## amorphous phase of SiO2, reaction Si-O + H2 → Si-H + H-O of one molecule with one Si-O bond, at one Si–O–Si linkage of 157°, 1.64 Å breaking bond selected for a low-energy final state, target Si bonded to 4 O, leaving O to 2 Si
PBE0-D3(BJ) on r2SCAN+rVV10 geometries results
remark: the same calculation in r2SCAN+rVV10 missed its lab check on reaction energies; a learned potential made the glass
reaction energy ΔE referenced to the isolated molecule and the bare glass, negative if favorable: 0.16 eV

## otherwise H-covered 4H-SiC(11-20), reaction SiHCl(g) → SiHCl* (addition to dangling bonds; the Si atom bridges the two sites) at two bonded surface atoms (bare Si and bare C), 1.07 nm² cell
ωB97M-V//r2SCAN+rVV10 results
remark: not checked against measurements
ΔE_rxn from the separated reactants to the product: -2.74 eV